The reaction C2F3O2* + H* → CF3COOH at a full inhibitor layer of CF3COOH (bound by CF3COOH + OH* → C2O2F3* + H2O; 0.7 per nm²) on model SiOCH: methylated a-SiO2, 2.8 Si-CH3 nm⁻², 1.4 OH nm⁻² (1.45 nm² of surface per supercell) was studied in rev-vdW-DF2//r²SCAN+rVV10 (remark: r2SCAN+rVV10 missed its lab check on layers' densities and losses; from a constrained structure, not a true saddle; one patch of a glass that a learned potential made; the products lie above the transition state; the saddle may be that of another motion; the slab may have a lower form), where its activation energy barrier equals 3.73 eV.